DFT results

In3CrZr3S8 (space group P21/m)
functional: DFT (r2SCAN)
In 5s PDOS at E_F (states/eV/In atom): 0.046
In 5p PDOS at E_F (states/eV/In atom): 0.54
Cr 3d PDOS at E_F (states/eV/Cr atom): 0.82
Zr 4d PDOS at E_F (states/eV/Zr atom): 0.95
S 3p PDOS at E_F (states/eV/S atom): 0.10